First-principles data

Task: estimate the r²SCAN on HSE06 geometries result for a Va$_\text{O}$-Si$_\text{Hf}$ pair in polar orthorhombic hafnium dioxide (space group Pca2$_1$) (charge -1, spin 1/2, on the O site with 3 Hf at a mean 2.10 Å, about C1 symmetry, nucleus: O with 1 Si at 1.75 Å and 2 Hf at 2.08 to 2.24 Å, 1.75 Å from the atom with the most spin) (remark: the electron may be partly the host's own).
Answer: spin density integrated over the atom's Voronoi cell 0.037 electrons

Task: estimate the r²SCAN on HSE06 geometries result for a Se$_\text{Si}$-Au$_\text{Si}$ pair in silicon-I (charge +1, spin 1, about C3v symmetry, nucleus: Si with 4 Si at 2.35 to 2.36 Å, 7.71 Å from the atom with the most spin, mean of 6 alike) (remark: the ground state is unsure).
Answer: spin density integrated over the atom's Voronoi cell 0.016 electrons

Q: What does HSE06 give for a Ru$_\text{Si}$ center in 4H-silicon carbide (space group P6$_3$mc) (4H polytype, charge -1, spin 1/2, on the hexagonal site of Si, about Cs symmetry, nucleus: Ru with 4 C at 2.00 to 2.07 Å, part of the defect and with the most spin)?
A: The spin density integrated over the atom's Voronoi cell is 0.462 electrons, the PAW-sphere s spin population of the atom is 0.002 electrons, the spin-up minus spin-down p occupation in the atom's PAW sphere is 0.030 electrons and the d-projected spin magnetization within the atom's PAW sphere is 0.351 electrons.

Q: What does HSE06 give for an Y$_\text{Hf}$-F$_\text{O}$ pair in HZO (HfZrO$_4$) (space group Pc) (polar orthorhombic phase, Hf and Zr in alternate (001) planes, charge +1, spin 1/2, on the O site with 2 Hf and 1 Zr at a mean 2.11 Å, about C1 symmetry, nucleus: Y with 1 F at 2.20 Å and 6 O at 2.20 to 2.35 Å, part of the defect, 2.35 Å from the atom with the most spin) (remark: a lower, rearranged state exists)?
A: The spin density integrated over the atom's Voronoi cell is -0.002 electrons, the d-projected spin magnetization within the atom's PAW sphere is -0.003 electrons and the N$_f$↑ − N$_f$↓ in the atom's PAW sphere is 0.001 electrons.